Computed values

With r2SCAN+U, we obtain for NaCaFe6Ti7TaO24 (#146) an E_form of -2.72 eV/atom.